DFT results

At the r2SCAN+rVV10 level, the ligand transfer F* + AlCl(CH3)2 → Cl* + AlF(CH3)2, which hands Cl to a top In atom (originally bonded to 3 O and 3 F) on fluorinated bixbyite In2O3(111), with 3.4 F per nm² (1.78 nm² cell) (remark: this method missed its lab check on barriers; a higher saddle may lie on the way; a lower path may exist; the saddle may be that of another motion) shows a ΔE_TS (relative to the separated reactants) of -1.05 eV and a backward barrier from the adsorbed product state of 1.83 eV.